Simulation summary

Compound; Space group; Method; CIELAB lightness L*; CIE a*; CIE 1976 b* coordinate; C*
Pd2TiTe3; P21/m, monoclinic; r2SCAN+rVV10; 73; -1; -3; 3
LaRhAl3; I4mm, tetragonal; DFT-r2SCAN; 78; 1; 4; 4
Ni9CuGe2; P4/mmm, tetragonal; DFT-r2SCAN; 85; -1; 2; 2
Y4Ga12Sn; Im-3m, cubic; DFT-r2SCAN; 87; 0.00; 3; 3
CaMgRh4; F-43m, cubic; DFT-r2SCAN; 87; 1; 6; 6
Ag2Sn; C2/m, monoclinic; DFT-r2SCAN; 88; 1; 1; 1
CaMg6In2; P4/mmm, tetragonal; DFT-r2SCAN; 90; 2; 0.00; 2
RbZr2Se6; Immm, orthorhombic; r2SCAN+rVV10; 66; 1; 13; 13
La2MgZn3; P-3m1, trigonal; DFT-r2SCAN; 84; 0.00; 4; 4
Mg14NiSn; Amm2, orthorhombic; DFT-r2SCAN; 93; 0.00; -1; 1
Sc3RuZn2; P4/mmm, tetragonal; DFT-r2SCAN; 75; 1; 2; 2
Pd4Cu3Ge2; C2/m, monoclinic; DFT-r2SCAN; 77; 5; 8; 9
ZrRhCuAl; F-43m, cubic; DFT-r2SCAN; 72; -4; -6; 7
BaPdSi4; C2/m, monoclinic; DFT-r2SCAN; 77; 0.00; 0.00; 0.00
skutterudite SrPt4Ge12; -; DFT-r2SCAN; 73; 2; -5; 5
Nd2AuP2O; C2/m, monoclinic; DFT-r2SCAN; 67; -3; 0.00; 3
La3CoZn; C2/m; DFT-r2SCAN; 82; -2; 1; 2
LaMgPt4; F-43m, cubic; DFT-r2SCAN; 78; 0.00; 0.00; 0.00
ZrPt6In; P4/mmm, tetragonal; DFT-r2SCAN; 81; 3; -4; 5
TiW3B4; Pmm2, orthorhombic; DFT-r2SCAN; 77; 0.00; 1; 1
MgIrSn; P4/nmm, tetragonal; DFT-r2SCAN; 74; 2; 5; 6
Sc5Rh4Sn; P4/mmm, tetragonal; DFT-r2SCAN; 75; 3; 11; 11
BaPdAuIn2; P4/nmm, tetragonal; DFT-r2SCAN; 85; 0.00; 13; 13
TaNi4B2; Cmmm, orthorhombic; DFT-r2SCAN; 83; -1; 6; 6
Sc2Mg3Ag3; R3m, rhombohedral; DFT-r2SCAN; 77; 1; 6; 6
Zr5Ru6Sb; Immm, orthorhombic; DFT-r2SCAN; 76; 0.00; 0.00; 0.00
SrCa2YAu4; R-3m, rhombohedral; DFT-r2SCAN; 71; 19; 12; 22
TiNiP; Pnma, orthorhombic; DFT-r2SCAN; 76; -1; 4; 4
ScTiCo4; F-43m; DFT-r2SCAN; 81; 3; 0.00; 3
ScNiPtAl; F-43m; DFT-r2SCAN; 71; 12; 3; 12
CaPdAuSi2; I-4m2, tetragonal; DFT-r2SCAN; 76; 4; 10; 11
Ca7Sn2GeN2; Cmmm; DFT-r2SCAN; 69; 1; -1; 2